Zr (101̄1) [P6₃/mmc] grown on BaMgF₄ (010) [Cmc2₁] by r2SCAN+rVV10 -> shortest interatomic distance across the interface 2.21 Å, dipole potential step across the interface 1.40 eV
AuSn (101̄1) [P6₃/mmc] grown on ZnAl₂S₄ (110) [Fd3̄m] by r2SCAN+rVV10 -> shortest interatomic distance across the interface 2.43 Å, dipole potential step across the interface -0.43 eV
Pd (111) [Fm3̄m] grown on V₂O₅ (001) [P2₁/m] by r2SCAN+rVV10 -> shortest interatomic distance across the interface 2.10 Å, dipole potential step across the interface -1.91 eV
PtSi (100) [Pnma] grown on Ba₃P₄ (010) [Fdd2] by r2SCAN+rVV10 -> shortest interatomic distance across the interface 2.20 Å, dipole potential step across the interface 1.87 eV
P63/mmc Co(0001) on P3121 Se(10-10) by r2SCAN+rVV10 -> shortest interatomic distance across the interface 2.31 Å, dipole potential step across the interface 0.13 eV
TiSi (110) [Pnma] grown on GeTe (110) [Fm3̄m] by r2SCAN+rVV10 -> shortest interatomic distance across the interface 2.44 Å, dipole potential step across the interface -0.40 eV
Au₂O₃ (110) [Fdd2] grown on SiO₂ (100) [P4₃2₁2] by r2SCAN+rVV10 -> shortest interatomic distance across the interface 1.61 Å, dipole potential step across the interface -3.04 eV
Fd-3m PrPt2(100) on Pa-3 FeS2(100) by r2SCAN+rVV10 -> shortest interatomic distance across the interface 2.31 Å, dipole potential step across the interface -1.83 eV
TaTe₂ (201̄) [C2/m] grown on ZrO₂ (101) [P4₂/nmc] by r2SCAN+rVV10 -> shortest interatomic distance across the interface 3.20 Å, dipole potential step across the interface -0.49 eV
ZnSb₂O₆ (101) [P4₂/mnm] grown on SiO₂ (101̄0) [P3₂21] by r2SCAN+rVV10 -> shortest interatomic distance across the interface 1.61 Å
TaO₂ (100) [P4₂/mnm] grown on Ta₃N₅ (110) [Cmcm] by r2SCAN+rVV10 -> shortest interatomic distance across the interface 2.00 Å, dipole potential step across the interface 1.07 eV
VN (100) [Fm3̄m] grown on Sr₃Sn₂O₇ (100) [Cmcm] by r2SCAN+rVV10 -> shortest interatomic distance across the interface 2.30 Å, dipole potential step across the interface 2.20 eV